Relaxed structures from a DFT study of Sc on Ga's site at the threading mixed (a+c) dislocation in GaN (P63mc)

They can include metastable forms and reference structures, such as a clean host or a free molecule. Learned potentials proposed many of the starting structures, and made any amorphous part.

The defect in the dipole's cell (Ga335N336Sc), relaxed in r2SCAN:
672
Lattice="19.2073 -19.3712 2.4399 18.9034 19.3712 -3.2153 0 0 10.3674" pbc="T T T"
N 16.962 11.983 -1.865
N 21.711 9.214 -1.775
N 20.173 11.984 -1.756
N 23.339 11.994 -1.793
N 15.538 14.825 -1.804
N 18.746 14.771 -1.651
Ga 13.673 10.171 -1.561
N 21.93 14.762 -1.634
Ga 28.041 7.448 -1.506
Ga 26.45 10.162 -1.372
N 20.638 17.537 -1.427
N 17.463 17.577 -1.431
Ga 16.896 10.113 -1.275
Ga 15.357 12.943 -1.316
Ga 24.912 7.424 -1.2
Ga 23.3 10.158 -1.179
Ga 24.94 12.915 -1.185
Ga 26.619 4.717 -1.124
Ga 18.548 7.348 -1.141
Ga 21.758 7.388 -1.085
Ga 20.116 10.133 -1.148
Ga 18.579 12.901 -1.127
Ga 21.778 12.907 -1.088
Ga 17.164 15.697 -0.994
Ga 20.336 4.612 -0.911
Ga 23.511 4.647 -0.936
Ga 20.37 15.673 -0.934
Ga 28.59 2.089 -0.789
Ga 25.459 1.912 -0.692
Ga 19.092 18.454 -0.707
Ga 35.346 0.989 -0.616
Ga 32.202 1.272 -0.607
Ga 19.142 1.822 -0.622
Ga 22.302 1.865 -0.63
Ga 30.313 -0.513 -0.478
N 32.566 4.785 -0.371
Ga 24.215 -0.889 -0.322
Ga 27.354 -0.808 -0.337
N 7.081 4.64 -0.282
Ga 12.851 0.537 -0.126
Ga 34.17 3.791 -0.11
N 10.354 4.575 -0.115
N 8.861 7.396 -0.067
Ga 26.182 -3.634 0.017
Ga 9.884 0.84 0.03
Ga 6.735 0.911 0.039
Ga 3.572 0.92 0.053
N 10.522 10.209 0.09
Ga 29.411 -3.563 0.205
N 12.118 7.325 0.215
Ga 16.79 -3.8 0.317
Ga 5.445 3.695 0.263
Ga 8.655 3.664 0.33
N 29.554 4.798 0.27
N 13.715 4.409 0.4
N 27.979 7.47 0.434
N 13.723 10.181 0.413
Ga 7.21 6.469 0.451
Ga 11.927 3.575 0.556
Ga 10.428 6.413 0.636
N 15.329 7.284 0.588
N 26.405 10.183 0.573
Ga 31.219 -6.3 0.683
N 12.202 -4.773 0.725
Ga 31.19 4.08 0.719
N 24.891 7.418 0.746
N 16.918 10.124 0.691
N 15.381 12.977 0.655
Ga 15.396 -6.588 0.833
N 26.593 4.69 0.818
N 18.566 7.33 0.823
N 20.116 10.135 0.809
N 23.278 10.167 0.771
N 18.577 12.919 0.834
N 24.896 12.946 0.764
N 10.641 -7.437 0.883
N 17.13 4.504 0.928
Ga 29.605 6.605 0.886
N 21.76 7.375 0.87
Ga 12.081 9.207 0.859
N 21.752 12.929 0.866
N 33.515 -1.619 1.026
N 20.363 4.58 1.049
N 23.523 4.622 1.015
Ga 13.673 6.289 1.014
N 17.148 15.732 0.971
N 20.333 15.706 1.023
Ga 13.842 -9.27 1.072
Ga 28.017 9.274 1.061
Ga 13.705 12.051 1.062
N 7.55 -7.388 1.235
Ga 13.844 -4.064 1.185
Sc 32.967 -3.585 1.152
N 28.647 2.01 1.161
Ga 15.277 9.174 1.186
N 19.051 18.497 1.247
Ga 12.274 -6.585 1.334
N 9.226 -4.667 1.266
N 35.37 1.048 1.341
N 32.237 1.36 1.332
N 19.17 1.778 1.337
N 22.334 1.832 1.327
N 25.495 1.875 1.267
Ga 26.501 6.533 1.315
Ga 24.878 9.25 1.341
N 30.308 -0.527 1.446
N 16.013 1.634 1.353
Ga 28.194 3.838 1.41
Ga 16.952 6.4 1.403
Ga 18.511 9.199 1.404
Ga 16.938 11.983 1.352
Ga 23.341 11.992 1.441
Ga 15.466 14.816 1.414
Ga 10.691 -9.24 1.499
N 6.163 -4.608 1.495
Ga 20.19 6.45 1.549
Ga 23.371 6.479 1.52
Ga 21.717 9.225 1.455
Ga 20.16 11.977 1.47
N 11.203 -1.987 1.563
N 24.242 -0.925 1.633
N 27.373 -0.847 1.612
Ga 15.611 3.506 1.59
Ga 18.713 14.747 1.567
Ga 21.909 14.747 1.595
N 8.061 -1.851 1.683
N 14.765 -1.367 1.705
N 17.904 -1.06 1.724
N 21.081 -0.967 1.663
Ga 18.813 3.651 1.745
Ga 25.137 3.733 1.684
Ga 9.164 -6.505 1.779
Ga 10.83 -3.824 1.848
N 4.901 -1.832 1.76
Ga 35.157 -0.836 1.757
N 12.834 0.567 1.803
Ga 21.998 3.697 1.77
N 34.144 3.877 1.823
Ga 17.439 17.54 1.789
Ga 20.609 17.514 1.8
N 23.025 -3.712 1.942
Ga 32.129 -0.555 1.903
N 19.87 -3.751 2.02
N 26.225 -3.672 1.978
N 3.598 0.944 2.008
N 6.76 0.939 1.994
N 9.899 0.881 1.982
Ga 23.971 0.95 2.047
Ga 27.155 1.037 1.989
Ga 30.358 1.482 2.033
N 23.072 -14.724 2.124
Ga 7.768 -3.709 2.133
N 29.469 -3.536 2.146
Ga 17.672 0.827 2.105
Ga 20.808 0.909 2.079
Ga 33.856 2.024 2.136
N 19.903 -14.718 2.194
N 24.828 -11.969 2.25
N 21.62 -6.488 2.187
N 24.812 -6.459 2.165
Ga 14.656 0.575 2.25
N 5.471 3.72 2.221
N 21.63 -11.979 2.27
N 23.267 -9.225 2.258
N 26.485 -9.198 2.313
N 28.053 -6.395 2.31
N 16.769 -3.884 2.254
Ga 4.635 -3.692 2.255
Ga 29.047 -1.661 2.349
N 8.686 3.698 2.292
N 16.785 -14.653 2.39
N 18.475 -11.967 2.434
N 20.092 -9.247 2.359
N 18.471 -6.539 2.372
Ga 19.556 -1.885 2.439
Ga 22.717 -1.84 2.382
Ga 25.881 -1.789 2.375
Ga 12.881 -1.403 2.406
Ga 9.708 -1.004 2.384
N 7.232 6.487 2.411
Ga 19.614 -18.448 2.53
Ga 16.392 -2.037 2.533
Ga 3.353 -0.923 2.491
Ga 6.524 -0.931 2.451
N 11.961 3.596 2.514
N 31.065 3.763 2.535
N 16.935 -9.256 2.62
N 10.464 6.43 2.602
Ga 21.478 -15.682 2.726
N 31.351 -6.279 2.684
Ga 21.487 -4.623 2.688
Ga 24.66 -4.583 2.661
Ga 11.565 1.699 2.713
Ga 2.051 1.849 2.736
Ga 8.387 1.817 2.724
Ga 5.216 1.85 2.712
Ga 18.341 -15.671 2.843
N 15.334 -11.935 2.756
Ga 23.235 -7.371 2.84
N 15.338 -6.56 2.772
Ga 27.92 -4.488 2.78
N 29.543 6.54 2.824
N 12.118 9.197 2.831
Ga 20.063 -12.917 2.944
Ga 23.223 -12.907 2.852
Ga 21.695 -10.153 2.937
Ga 24.873 -10.126 2.907
Ga 20.086 -7.41 2.95
Ga 26.439 -7.325 2.891
Ga 18.386 -4.684 2.858
Ga 7.1 4.613 2.94
Ga 32.671 4.688 2.878
Ga 28.082 -10.112 3.029
N 13.785 -9.24 3.012
N 13.725 -3.78 3.003
N 13.735 6.298 2.992
N 27.968 9.243 3.002
N 13.724 12.064 3.035
Ga 18.551 -10.161 3.12
Ga 29.675 -7.267 3.124
Ga 10.36 4.531 3.098
Ga 8.849 7.377 3.149
Ga 16.939 -12.882 3.182
N 12.202 -11.894 3.203
Ga 16.966 -7.44 3.235
N 33.145 -3.49 3.239
N 15.308 9.171 3.158
N 12.213 -6.528 3.273
Ga 15.316 -4.722 3.328
N 28.096 3.743 3.349
N 26.446 6.488 3.259
N 24.851 9.232 3.288
Ga 10.485 10.189 3.299
N 16.959 11.995 3.318
Ga 15.412 -10.142 3.449
N 10.635 -9.207 3.44
Ga 31.423 -4.457 3.435
N 16.979 6.379 3.369
Ga 12.08 7.298 3.424
N 18.526 9.194 3.365
N 21.711 9.214 3.409
N 20.173 11.985 3.428
N 23.339 11.995 3.391
N 15.495 14.845 3.395
N 15.54 3.519 3.525
Ga 29.697 4.747 3.516
N 20.18 6.426 3.506
N 23.337 6.447 3.471
N 18.739 14.769 3.53
N 21.928 14.762 3.55
Ga 13.83 -12.801 3.6
N 25.07 3.679 3.631
Ga 13.757 4.418 3.638
Ga 13.679 10.164 3.627
Ga 13.838 -7.445 3.671
N 9.104 -6.464 3.722
N 35.114 -0.808 3.711
N 18.768 3.62 3.704
N 21.947 3.654 3.724
Ga 28.041 7.449 3.677
N 17.464 17.576 3.749
N 10.735 -3.74 3.784
N 32.097 -0.56 3.838
Ga 15.296 7.29 3.799
Ga 26.45 10.163 3.812
N 20.637 17.537 3.756
Ga 12.264 -10.107 3.871
Ga 16.895 10.118 3.907
Ga 15.345 12.946 3.868
Ga 12.349 -4.729 3.97
N 20.754 0.86 4.033
N 23.908 0.895 4.003
N 27.089 0.974 3.95
N 30.294 1.359 3.972
Ga 18.548 7.35 4.043
Ga 24.912 7.425 3.984
Ga 20.116 10.133 4.036
Ga 23.3 10.158 4.005
Ga 24.94 12.915 3.999
Ga 10.707 -7.417 4.128
N 7.702 -3.66 4.079
N 17.623 0.787 4.055
N 33.846 2.099 4.084
Ga 17.085 4.555 4.141
Ga 26.619 4.717 4.06
Ga 21.758 7.388 4.099
Ga 18.578 12.9 4.059
Ga 21.777 12.907 4.096
N 4.584 -3.652 4.206
Ga 33.474 -1.728 4.248
N 14.619 0.547 4.183
Ga 23.511 4.646 4.248
Ga 17.174 15.703 4.193
N 22.666 -1.891 4.337
N 25.835 -1.846 4.331
N 28.982 -1.758 4.313
N 12.826 -1.328 4.342
N 9.649 -0.953 4.344
Ga 20.336 4.612 4.272
Ga 20.369 15.673 4.25
N 19.505 -1.939 4.394
N 3.303 -0.881 4.445
N 6.467 -0.884 4.407
Ga 28.592 2.09 4.395
N 19.637 -18.417 4.486
Ga 7.576 -7.387 4.476
Ga 9.255 -4.692 4.51
N 16.39 -2.115 4.484
Ga 25.461 1.911 4.492
Ga 19.094 18.455 4.477
N 21.439 -4.664 4.639
N 24.636 -4.62 4.621
Ga 35.342 0.982 4.561
Ga 32.208 1.27 4.578
Ga 15.989 1.71 4.576
Ga 19.143 1.822 4.562
Ga 22.303 1.865 4.554
N 21.496 -15.659 4.68
Ga 6.155 -4.623 4.731
Ga 30.32 -0.51 4.701
N 11.502 1.782 4.671
N 2.002 1.89 4.689
N 5.172 1.89 4.666
N 8.348 1.865 4.681
N 18.347 -15.634 4.792
N 23.232 -12.891 4.806
N 23.215 -7.387 4.795
N 18.311 -4.741 4.802
N 27.912 -4.548 4.754
Ga 11.151 -2.073 4.796
Ga 27.364 -0.811 4.848
N 32.567 4.786 4.814
N 20.056 -12.899 4.893
N 21.681 -10.15 4.888
N 24.878 -10.123 4.865
N 20.042 -7.429 4.897
N 26.443 -7.344 4.854
Ga 8.029 -1.884 4.909
Ga 14.736 -1.285 4.942
Ga 17.884 -0.998 4.945
Ga 21.059 -0.927 4.889
Ga 24.221 -0.89 4.861
N 7.08 4.639 4.902
N 28.105 -10.116 4.994
Ga 4.871 -1.854 4.988
N 16.91 -12.857 5.123
N 18.516 -10.16 5.064
N 29.712 -7.295 5.095
Ga 12.851 0.537 5.057
Ga 34.171 3.79 5.074
N 10.354 4.574 5.069
N 8.859 7.391 5.115
N 16.899 -7.47 5.178
Ga 23.006 -3.678 5.169
Ga 26.206 -3.632 5.197
Ga 9.884 0.84 5.214
Ga 3.572 0.919 5.236
Ga 6.735 0.911 5.223
Ga 18.104 -17.496 5.251
N 15.2 -4.813 5.266
N 31.3 -4.409 5.337
Ga 19.859 -3.711 5.252
N 10.517 10.197 5.27
Ga 19.957 -14.752 5.429
Ga 23.108 -14.751 5.353
N 15.356 -10.158 5.39
Ga 21.621 -6.462 5.419
Ga 24.797 -6.432 5.391
Ga 29.476 -3.551 5.414
Ga 5.445 3.695 5.446
N 12.118 7.323 5.398
N 13.762 -12.841 5.539
Ga 21.661 -11.989 5.503
Ga 24.838 -11.978 5.475
Ga 23.274 -9.215 5.488
Ga 26.471 -9.193 5.535
Ga 28.019 -6.381 5.528
Ga 16.791 -3.8 5.501
Ga 8.655 3.663 5.513
N 29.553 4.799 5.454
Ga 16.86 -14.702 5.631
Ga 20.119 -9.238 5.596
N 13.764 -7.479 5.611
Ga 18.494 -6.51 5.613
N 13.716 4.408 5.584
Ga 7.208 6.466 5.634
N 27.979 7.47 5.617
N 13.721 10.181 5.6
Ga 18.527 -11.984 5.674
Ga 11.927 3.574 5.739
N 12.202 -10.136 5.81
Ga 10.427 6.412 5.819
N 15.328 7.283 5.772
N 26.405 10.183 5.756
N 15.377 12.964 5.835
Ga 16.983 -9.266 5.862
Ga 31.271 -6.317 5.905
N 12.202 -4.773 5.908
Ga 31.189 4.081 5.901
N 24.891 7.418 5.929
N 16.918 10.121 5.872
N 24.895 12.946 5.947
Ga 15.4 -11.971 5.997
Ga 15.396 -6.588 6.017
N 26.594 4.689 6.002
N 18.566 7.329 6.006
Ga 12.08 9.204 6.042
N 20.115 10.135 5.993
N 23.278 10.167 5.955
N 18.574 12.919 6.02
N 21.752 12.929 6.049
N 10.642 -7.437 6.067
N 17.13 4.504 6.112
Ga 29.605 6.605 6.07
N 21.76 7.375 6.053
N 33.494 -1.65 6.215
N 20.364 4.58 6.232
N 23.524 4.621 6.199
Ga 13.673 6.288 6.197
Ga 28.017 9.274 6.245
Ga 13.689 12.061 6.249
N 17.147 15.734 6.15
N 20.332 15.706 6.206
Ga 13.842 -9.269 6.256
N 28.648 2.007 6.346
Ga 12.271 -11.932 6.446
N 7.55 -7.388 6.419
N 9.226 -4.667 6.45
Ga 13.844 -4.064 6.368
Ga 15.275 9.175 6.369
N 19.053 18.497 6.431
Ga 12.275 -6.585 6.517
Ga 33.176 -3.523 6.494
N 35.362 1.037 6.52
N 32.239 1.343 6.517
N 16.013 1.634 6.537
N 19.17 1.778 6.521
N 22.335 1.832 6.511
N 25.497 1.873 6.451
Ga 26.501 6.533 6.499
Ga 24.878 9.249 6.525
Ga 16.936 11.977 6.535
N 30.3 -0.533 6.628
Ga 28.194 3.836 6.594
Ga 16.952 6.4 6.587
Ga 18.511 9.198 6.587
Ga 21.717 9.225 6.639
Ga 23.341 11.992 6.625
Ga 15.477 14.789 6.598
Ga 10.691 -9.24 6.683
N 6.162 -4.608 6.679
N 11.203 -1.987 6.746
Ga 20.19 6.45 6.733
Ga 23.371 6.479 6.704
Ga 20.159 11.977 6.654
N 21.082 -0.967 6.846
N 24.244 -0.926 6.816
N 27.376 -0.856 6.798
Ga 15.61 3.506 6.773
Ga 18.712 14.747 6.755
Ga 21.908 14.747 6.779
N 8.06 -1.851 6.866
N 4.9 -1.832 6.944
N 14.765 -1.367 6.888
N 17.904 -1.06 6.907
Ga 35.159 -0.844 6.936
Ga 18.812 3.651 6.929
Ga 25.137 3.732 6.868
Ga 9.163 -6.505 6.962
Ga 10.83 -3.824 7.032
N 12.834 0.567 6.987
Ga 21.999 3.697 6.954
N 34.144 3.87 7.007
Ga 17.444 17.539 6.979
Ga 20.61 17.514 6.984
N 23.028 -3.712 7.125
Ga 32.117 -0.575 7.081
N 18.052 -17.452 7.204
N 19.871 -3.751 7.203
N 26.232 -3.674 7.158
N 3.597 0.943 7.191
N 6.76 0.939 7.177
N 9.899 0.881 7.165
Ga 23.971 0.949 7.23
Ga 27.157 1.032 7.173
Ga 30.358 1.476 7.216
N 23.071 -14.725 7.307
N 24.812 -6.461 7.349
Ga 7.768 -3.709 7.317
Ga 17.672 0.827 7.289
Ga 20.808 0.909 7.263
Ga 33.853 2.018 7.32
N 19.903 -14.718 7.378
N 24.827 -11.97 7.433
N 23.267 -9.226 7.442
N 21.62 -6.488 7.37
N 16.769 -3.884 7.437
Ga 4.635 -3.692 7.438
N 29.502 -3.569 7.366
Ga 14.656 0.575 7.434
N 5.47 3.719 7.404
N 21.63 -11.979 7.454
N 20.092 -9.246 7.543
N 26.483 -9.202 7.496
N 28.05 -6.406 7.492
Ga 29.049 -1.664 7.54
N 8.686 3.698 7.476
N 16.785 -14.652 7.574
N 18.475 -11.966 7.618
N 18.471 -6.539 7.556
Ga 19.556 -1.885 7.623
Ga 22.716 -1.84 7.566
Ga 25.88 -1.791 7.559
Ga 12.881 -1.403 7.589
Ga 9.708 -1.004 7.568
Ga 6.524 -0.931 7.635
N 7.23 6.484 7.594
Ga 19.613 -18.449 7.713
Ga 16.392 -2.037 7.716
Ga 3.353 -0.923 7.674
N 11.961 3.595 7.698
N 31.066 3.759 7.716
N 16.935 -9.256 7.804
Ga 24.66 -4.585 7.844
N 10.463 6.429 7.786
Ga 21.478 -15.683 7.91
N 15.334 -11.934 7.939
N 31.329 -6.317 7.864
Ga 21.488 -4.623 7.871
Ga 11.565 1.698 7.897
Ga 2.05 1.848 7.92
Ga 5.215 1.85 7.895
Ga 8.387 1.817 7.908
Ga 18.34 -15.672 8.027
Ga 23.222 -12.908 8.036
Ga 23.234 -7.372 8.024
N 15.338 -6.56 7.955
Ga 18.387 -4.684 8.041
Ga 27.903 -4.504 7.963
N 29.544 6.539 8.008
N 12.113 9.197 8.015
Ga 20.063 -12.917 8.127
Ga 21.695 -10.153 8.121
Ga 24.871 -10.128 8.091
Ga 20.086 -7.41 8.134
Ga 26.435 -7.331 8.075
Ga 7.099 4.612 8.124
Ga 32.671 4.686 8.06
Ga 28.079 -10.119 8.212
N 13.785 -9.24 8.196
N 13.726 -3.78 8.186
N 13.734 6.298 8.176
N 27.969 9.243 8.185
N 13.704 12.08 8.224
Ga 18.551 -10.161 8.303
Ga 29.666 -7.286 8.308
Ga 10.36 4.531 8.281
Ga 8.846 7.374 8.333
N 15.304 9.174 8.342
Ga 16.939 -12.882 8.366
N 12.202 -11.894 8.387
Ga 16.966 -7.44 8.419
N 26.446 6.487 8.443
N 12.213 -6.528 8.457
Ga 15.316 -4.722 8.512
Ga 31.263 -4.431 8.471
N 33.108 -3.54 8.452
N 28.096 3.743 8.533
N 18.526 9.191 8.549
N 24.851 9.232 8.472
Ga 10.477 10.181 8.485
Ga 15.412 -10.142 8.633
N 10.635 -9.207 8.624
N 16.977 6.38 8.553
Ga 12.079 7.299 8.608
N 15.54 3.519 8.709
Ga 29.698 4.744 8.699
N 20.18 6.425 8.69
N 23.337 6.447 8.655
Ga 13.83 -12.8 8.783
N 25.069 3.679 8.814
Ga 13.757 4.418 8.822
Ga 13.838 -7.445 8.854
N 9.104 -6.464 8.906
N 35.129 -0.799 8.887
N 18.768 3.62 8.887
N 21.947 3.654 8.908
N 10.735 -3.74 8.967
N 32.089 -0.56 9.017
Ga 15.294 7.292 8.982
Ga 12.264 -10.107 9.055
N 27.085 0.975 9.132
Ga 12.35 -4.728 9.154
N 17.622 0.787 9.238
N 20.753 0.86 9.216
N 23.906 0.896 9.186
N 30.29 1.355 9.155
Ga 10.707 -7.417 9.311
N 7.702 -3.66 9.263
N 33.845 2.096 9.269
Ga 17.083 4.555 9.324
N 4.583 -3.652 9.389
Ga 33.495 -1.69 9.415
N 14.618 0.548 9.367
N 22.662 -1.891 9.52
N 25.825 -1.847 9.514
N 28.967 -1.754 9.491
N 12.826 -1.328 9.525
N 9.649 -0.952 9.528
N 19.503 -1.939 9.578
N 3.303 -0.881 9.628
N 6.467 -0.884 9.59
N 19.635 -18.418 9.669
Ga 7.576 -7.387 9.659
Ga 9.255 -4.692 9.693
N 16.389 -2.115 9.667
N 21.433 -4.665 9.822
N 24.619 -4.622 9.802
Ga 15.988 1.711 9.759
N 5.172 1.891 9.85
N 21.495 -15.66 9.863
Ga 6.155 -4.623 9.915
N 27.856 -4.558 9.925
N 11.502 1.782 9.855
N 2.003 1.89 9.873
N 8.348 1.865 9.864
N 18.345 -15.638 9.976
N 23.231 -12.892 9.99
N 24.874 -10.126 10.049
N 23.21 -7.39 9.978
N 26.431 -7.351 10.038
N 18.308 -4.742 9.986
Ga 11.151 -2.073 9.98
N 20.055 -12.9 10.076
N 21.679 -10.152 10.072
N 20.04 -7.43 10.081
Ga 8.029 -1.884 10.093
Ga 14.735 -1.285 10.126
Ga 17.883 -0.998 10.129
Ga 21.056 -0.927 10.073
N 18.515 -10.161 10.248
N 28.099 -10.123 10.178
Ga 4.872 -1.854 10.172
N 16.909 -12.859 10.307
N 29.682 -7.316 10.28
Ga 18.1 -17.501 10.432
N 16.898 -7.471 10.361
N 15.199 -4.813 10.449
N 31.143 -4.446 10.38
Ga 19.855 -3.711 10.436
Ga 22.997 -3.678 10.353
Ga 23.107 -14.752 10.537
Ga 19.955 -14.754 10.613
N 15.356 -10.159 10.574
Ga 21.618 -6.462 10.603
Ga 24.79 -6.433 10.575
N 13.762 -12.842 10.723
Ga 21.66 -11.991 10.687
Ga 24.836 -11.98 10.659
Ga 23.271 -9.217 10.671
Ga 26.467 -9.197 10.719
Ga 28 -6.382 10.71
Ga 16.859 -14.705 10.815
Ga 20.117 -9.238 10.78
N 13.764 -7.48 10.794
Ga 18.492 -6.51 10.797
Ga 18.526 -11.985 10.857
N 12.201 -10.137 10.994
Ga 16.983 -9.267 11.046
Ga 15.4 -11.972 11.181
Ga 12.271 -11.933 11.63
N 18.054 -17.45 12.386
